DFT results

Crystal, Symmetry, Theory, Computed minimum direct energy gap [eV]
Ruddlesden-Popper barium orthoplumbate, I4/mmm, PBE, 1.829